Computed values

H diffusion in bulk bcc Mo
functional: DFT (r2SCAN)
remark: this method missed its lab check
migration barrier of the interstitial H: 0.17 eV

additional cadmium atom in the amorphous InGaZnO$_4$ matrix, q = +2 e, averaged over the simulation cells
functional: DFT (r2SCAN)
remark: not checked against measurements; a learned potential made the glass; a lower path may be missing
energy barrier to migrate 10 Å from the most stable site: 2.90 eV